crystal & system & theory & remark & result \\
\hline
aqueous deprotonation reaction [Mg(C$_6$H$_5$O$_2$)(H$_2$O)$_4$]⁺ → [Mg(C$_6$H$_4$O$_2$)(H$_2$O)$_4$] + H⁺ & ligand, in any protonation state: catecholate & ωB97M-V/C-PCM//B3LYP-D4 with no outer waters and a literature proton hydration energy & the same calculation in ωB97M-V/SMD missed its lab check & pK_a at 25 °C 8.4 \\
aqueous deprotonation reaction [Y(C$_3$H$_2$O$_4$)(H$_2$O)$_5$]⁺ → [Y(C$_3$H$_2$O$_4$)(OH)(H$_2$O)$_4$] + H⁺ & ligand, in any protonation state: malonate & ωB97M-V/SMD//B3LYP-D4 with 12 explicit outer waters plus a DLPNO-CCSD(T) correction found without them & the same calculation in ωB97M-V/SMD missed its lab check; the method's mean absolute error on like measurements is 1.9 log units & pK_a at 25 °C 10.4 \\
ionization of [Co(C$_3$H$_4$N$_2$)$_2$(H$_2$O)$_4$]²⁺ in water to H⁺ and the conjugate base [Co(C$_3$H$_4$N$_2$)$_2$(OH)(H$_2$O)$_3$]⁺ & ligand, in any protonation state: pyrazole & r2SCAN-D4/SMD//B3LYP-D4 with 12 explicit outer waters & the same calculation in ωB97M-V/SMD missed its lab check; the method's mean absolute error on like measurements is 2.6 log units & pK_a at 25 °C 7.3 \\
the aqueous equilibrium [As(C3H2O4)(OH)4]⁻ ⇌ [AsO2(C3H2O4)(OH)]²⁻ + H2O + H⁺ & ligand, in any protonation state: malonate & r2SCAN-D4/SMD//B3LYP-D4 with 12 explicit outer waters & the same calculation in ωB97M-V/SMD missed its lab check; the method's mean absolute error on like measurements is 2.6 log units & pK_a at 25 °C 6.4 \\
the aqueous equilibrium [Cr(C6H5O2)(H2O)4]²⁺ ⇌ [Cr(C6H4O2)(H2O)4]⁺ + H⁺ & ligand, in any protonation state: catecholate & LC-ωPBE-D3(BJ)/SMD//B3LYP-D4 with no outer waters and a literature proton hydration energy & the same calculation in ωB97M-V/SMD missed its lab check; the method's mean absolute error on like measurements is 4.1 log units & pK_a at 25 °C -4.2 \\
the aqueous equilibrium [Ce(HSO4)(H2O)7]³⁺ ⇌ [Ce(SO4)(H2O)7]²⁺ + H⁺ & ligand, in any protonation state: sulfate & r2SCAN-D4/SMD//B3LYP-D4 with 12 explicit outer waters & the same calculation in ωB97M-V/SMD missed its lab check; the method's mean absolute error on like measurements is 2.6 log units & pK_a at 25 °C -8.6 \\
loss of H⁺ and H$_2$O from [Sc(HSO$_4$)(H$_2$O)$_6$]²⁺ to give [Sc(SO$_4$)(H$_2$O)$_5$]⁺ in aqueous solution & ligand, in any protonation state: sulfate & DLPNO-CCSD(T)/CBS//B3LYP-D4 plus ωB97M-V/SMD solvation with no outer waters and a literature proton hydration energy & the same calculation in ωB97M-V/SMD missed its lab check; the method's mean absolute error on like measurements is 4.4 log units & pK_a at 25 °C -10.3 \\
aqueous deprotonation reaction [Cd(CH$_2$N$_5$)(H$_2$O)$_5$]⁺ → [Cd(CH$_2$N$_5$)(OH)(H$_2$O)$_4$] + H⁺ & ligand, in any protonation state: 5-aminotetrazolate & ωB97M-V/SMD//B3LYP-D4 with no outer waters and a literature proton hydration energy & this method missed its lab check; the method's mean absolute error on like measurements is 4.1 log units & pK_a at 25 °C 8.8; standard-state reaction Gibbs free energy (25 °C) 50.2 kJ mol⁻¹ \\
formation of [Sn(C$_3$H$_2$O$_4$)(OH)]⁻ from aqueous [Sn(C$_3$H$_2$O$_4$)(H$_2$O)$_2$] with release of H$_2$O and H⁺ & ligand, in any protonation state: malonate & r2SCAN-D4/SMD//B3LYP-D4 with no outer waters and a literature proton hydration energy & the same calculation in ωB97M-V/SMD missed its lab check; the method's mean absolute error on like measurements is 4.0 log units & pK_a at 25 °C 2.6 \\
loss of H⁺ and H$_2$O from [TiO(C$_3$H$_4$O$_4$)(H$_2$O)$_4$]²⁺ to give [TiO(C$_3$H$_3$O$_4$)(H$_2$O)$_3$]⁺ in aqueous solution & ligand, in any protonation state: malonate & LC-ωPBE-D3(BJ)/SMD//B3LYP-D4 with no outer waters and a literature proton hydration energy & the same calculation in ωB97M-V/SMD missed its lab check; the method's mean absolute error on like measurements is 4.1 log units & pK_a at 25 °C -6.9 \\
loss of H⁺ from the neutral complex [WO(C$_6$H$_4$O$_2$)(C$_6$H$_5$O$_2$)(OH)] to give [WO(C$_6$H$_4$O$_2$)$_2$(OH)]⁻ in water & ligand, in any protonation state: catecholate & ωB97M-V/C-PCM//B3LYP-D4 with no outer waters and a literature proton hydration energy & the same calculation in ωB97M-V/SMD missed its lab check & pK_a at 25 °C -4.0 \\
loss of H⁺ and H$_2$O from [TiO(C$_4$H$_6$O$_6$)(H$_2$O)$_4$]²⁺ to give [Ti(C$_4$H$_5$O$_6$)(OH)$_2$(H$_2$O)$_2$]⁺ in aqueous solution & ligand, in any protonation state: L-tartrate & PBE0-D3(BJ)/SMD//B3LYP-D4 with 12 explicit outer waters & the same calculation in ωB97M-V/SMD missed its lab check; the method's mean absolute error on like measurements is 2.2 log units & pK_a at 25 °C -3.3 \\
solution-phase equilibrium [La(C$_5$H$_7$O$_2$)(H$_2$O)$_7$]²⁺ ⇌ [La(C$_5$H$_7$O$_2$)(OH)(H$_2$O)$_4$]⁺ + H⁺ + 2 H$_2$O (solvent: water) & ligand, in any protonation state: acetylacetonate & r2SCAN-D4/SMD//B3LYP-D4 with no outer waters and a literature proton hydration energy & the same calculation in ωB97M-V/SMD missed its lab check; the method's mean absolute error on like measurements is 4.0 log units & pK_a at 25 °C 13.3 \\
aqueous deprotonation reaction [Pb(C$_3$H$_3$O$_4$)(H$_2$O)$_3$]⁺ → [Pb(C$_3$H$_2$O$_4$)(H$_2$O)$_3$] + H⁺ & ligand, in any protonation state: malonate & PBE0-D3(BJ)/SMD//B3LYP-D4 with no outer waters and a literature proton hydration energy & the same calculation in ωB97M-V/SMD missed its lab check; the method's mean absolute error on like measurements is 4.1 log units & pK_a at 25 °C 4.5 \\
aqueous-phase deprotonation [La(NH$_2$OH)(H$_2$O)$_7$]³⁺ → [La(NH$_2$OH)(OH)(H$_2$O)$_6$]²⁺ + H⁺ & ligand, in any protonation state: hydroxylamine & r2SCAN-D4/SMD//B3LYP-D4 with no outer waters and a literature proton hydration energy & the same calculation in ωB97M-V/SMD missed its lab check; the method's mean absolute error on like measurements is 4.0 log units & pK_a at 25 °C 8.1 \\
formation of [Sr(C$_3$H$_2$O$_4$)(OH)(H$_2$O)$_5$]⁻ from aqueous [Sr(C$_3$H$_2$O$_4$)(H$_2$O)$_7$] with release of H$_2$O and H⁺ & ligand, in any protonation state: malonate & ωB97M-V/SMD//B3LYP-D4 with 12 explicit outer waters & this method missed its lab check; the method's mean absolute error on like measurements is 1.6 log units & pK_a at 25 °C 13.7; standard-state reaction Gibbs free energy (25 °C) 78.2 kJ mol⁻¹ \\